Simulation summary

According to PBEsol ΔSCF on r2SCAN+rVV10 geometries, a surface Zn atom (bonded to 3 O, and to N of the adsorbate; 1.5 Å below the adsorbate-free surface's top heavy atom) beside intact adsorbed ZrCp(NMe2)3 on bare non-crystalline InGaZnO4 (coverage 0.86 per nm²) (remark: its lab check passed, but had no case like this; one small patch, and a learned potential made the glass; at best metastable, as a reacted form is lower) has a core-level Zn 2p3/2 binding-energy shift (relative to the substrate's own line) of 0.00 eV.